Q: What does HSE06@PBE give for a two-dimensional crystal of In6TeS2Se3 (remark: doubtful)?
A: The E_vac − E_VBM is 6.33 eV.

Q: What does PBEsol give for the (11-20) facet of α-germanium telluride (d_slab = 4.2 Å)?
A: The surface energy is 0.28 J m⁻².

Q: What does LDA give for tetragonal scheelite bismuth vanadate?
A: The calculated maximum gap around the Fermi energy is 2.003 eV and the calculated HOMO-LUMO energy gap ΔE_HL is 2.003 eV.

Q: What does LDA give for the neutral molybdenum self-interstitial in Mo2SBr2 (Cmcm, orthorhombic) (30-site supercell, all Δμ = 0 relative to the elemental phases) (remark: doubtful: it includes the strain energy of another functional's geometry)?
A: The formation enthalpy is 3.23 eV.

Q: What does PBE give for a germanium-on-aluminum substitution in a sheet of aluminum chloride (x_Ge = 12.5%)?
A: The calculated maximum gap around the Fermi energy is 3.468 eV and the calculated HOMO-LUMO energy gap ΔE_HL is 0.250 eV.

Q: What does PET-OMAD-S (machine-learned potential) give for ZrTiAs2Br2 (P2/m) (remark: doubtful: it includes the strain energy of another functional's geometry)?
A: The E_form is -0.84 eV/atom.

Task: estimate the PBE result for a neutral silicon vacancy (4-fold site) in RuPdSi4 (R-3m, rhombohedral) (24-atom supercell) (remark: doubtful).
Answer: N(E) within ~0.4 eV of E_F 0.389 states/eV per atom

Task: estimate the r2SCAN+D3(BJ) result for CsCl-type SrCd.
Answer: N(E) within ~0.2 eV of E_F 0.687 states/eV per atom and Fermi velocity averaged over the Fermi surface 6.313 10⁵ m/s

Q: What does vdW-DF-cx give for an indium-on-tin substitution in NbSn2S6 (P-3m1, trigonal) (x_In = 12.5%)?
A: The N(E) within ~0.4 eV of E_F is 0.343 states/eV per atom.

Q: What does optB88-vdW give for zincblende indium arsenide (remark: doubtful: the k-mesh, or the interpolation on it, may be too coarse)?
A: The longitudinal sound velocity v_l (polycrystalline) is 3.721 km s⁻¹, the S-wave velocity of the polycrystalline material is 1.869 km s⁻¹ and the Debye temperature from elastic constants is 200.9 K.
Experiment gives it a longitudinal speed of sound of 4.28 km/s, a transverse speed of sound of 2.35 km/s and a Debye temperature of 248 K.

Task: estimate the PET-OMat-S (machine-learned potential) result for InGaTe5 (I-4, tetragonal).
Answer: bulk modulus 11 GPa

Task: estimate the r2SCAN+rVV10 result for Na3LiAgCl3Br2 (Imm2, orthorhombic).
Answer: V/N 21.9 Å³/atom